DFT results

According to r2SCAN, H-decorated C_Si near the interface of SiO2 on 4H-SiC(11-20) (0.9 Å into the 4H-SiC from interface 1) (remark: one site in one model; not checked against measurements) has a binding energy of H (positive for bound) referenced to the H interstitial 6.8 Å deep in 4H-SiC, E_F at the valence-band maximum of 4H-SiC of 2.47 eV, a binding energy of H (positive for bound) referenced to the H interstitial 6.8 Å deep in 4H-SiC, E_F at midgap of 4H-SiC of 2.58 eV and a ΔE_b (positive if bound) with respect to H_i 6.8 Å deep in the 4H-SiC, E_F = E_CBM(4H-SiC) of 2.66 eV.